Within r²SCAN, an O atom (bonded to 1 In, 1 Ga and 1 Zn; 3.92 Å from the defect) at interstitial H (charge +1; as a hydroxyl; nearest metals Zn at 2.4 Å, In at 2.5 Å, In at 2.7 Å, In at 2.7 Å and Zn at 3.6 Å) in low-density non-crystalline InGaZnO4 (mass density 5.24 g/cm³) (remark: not checked against measurements; a learned potential made the glass; without the cell's charged background, about 0.2 eV higher per unit of positive charge; with the core hole its sign may differ) is found to have an initial-state O 1s core-level binding energy shift relative to the O average in the defect-free film of 0.32 eV and an O 1s BE shift (initial state only, same atom, defective minus pristine) of 0.06 eV.